First-principles data

| Compound | Symmetry | System | Theory | Remark | Lowest principal value of the elastic dipole difference, saddle point minus orientation-averaged ground state (positive = expansive) [eV] | Middle eigenvalue of ΔP = P_saddle − ⟨P_ground state⟩, with ⟨ ⟩ the average over orientations (positive for lattice expansion) [eV] | Largest principal value of the saddle-point elastic dipole tensor relative to the orientationally averaged ground-state dipole tensor (positive for lattice expansion) [eV] |
|---|---|---|---|---|---|---|---|
| molybdenum (Mo) | - | vanadium–vacancy pair moving on the Mo sublattice, path: the lowest for long-range travel | r²SCAN | a rival form or path lies close; the same calculation in PBEsol missed its lab check | -1.6 | 4.1 | 4.1 |
| monoclinic zirconium oxide | No. 14 | C–vacancy pair moving on the O sublattice, path: the lowest for long-range travel along one line, charge 0 | GGA-PBEsol | not checked against measurements | -9.2 | 12.8 | 16.9 |
| wolfram (W) | - | W vacancy (V_W) diffusion, path: a nearest-neighbour hop | RPBE | the same calculation in PBEsol missed its lab check | -4.4 | 4.3 | 4.3 |
| cubic scandium(III) oxide | - | B–vacancy pair moving on the Sc sublattice, path: the lowest for long-range travel, charge -3 | HSE06 | a rival form or path lies close; not checked against measurements | -9.2 | -2.6 | 11.1 |
| zinc-blende InP | F-43m | Sn migration by the interstitial mechanism, path: the lowest for long-range travel, charge +2 | HSE06 | a rival form or path lies close; the same calculation in r2SCAN missed its lab check | -6.8 | -4.6 | 9.8 |
| gallium(III) phosphide (GaP) | - | migration of the F interstitial, path: the lowest for long-range travel, charge -1 | r²SCAN | not checked against measurements | -6.3 | 3.3 | 3.3 |
| gallium(III) nitride (GaN) | - | migration of the Fe interstitial, path: the lowest for long-range travel within one plane, charge +2 | GGA-PBEsol | the supercell may bias an open shell's anisotropy; not checked against measurements | 0.9 | 3.7 | 3.8 |
| α-aluminium oxide | - | migration of the Cu interstitial, path: the lowest for long-range travel, charge +2 | r²SCAN | the supercell may bias an open shell's anisotropy; not checked against measurements | 1.7 | 5.6 | 14.6 |
| rutile SnO2 | P42/mnm | Mn migration by the interstitial mechanism, path: the lowest for long-range travel along one line, charge +3 | HSE06 | the supercell may bias an open shell's anisotropy; not checked against measurements | 0.7 | 2.8 | 2.8 |
| polar orthorhombic hafnium dioxide | No. 29 | C–vacancy pair moving on the O sublattice, path: the lowest for long-range travel along one line, charge -2 | HSE06 | a rival form or path lies close; not checked against measurements | -9.3 | 6.1 | 15.5 |
| MnP-type nickel monosilicide | - | As–vacancy pair moving on the Si sublattice, path: the lowest for long-range travel along one line | r²SCAN | not checked against measurements | 2.1 | 5.2 | 9.4 |
| diamond (carbon) | - | migration of the B interstitial, path: the lowest for long-range travel, charge +1 | r²SCAN | a rival form or path lies close; this method missed its lab check | -17.9 | -16.8 | 23.4 |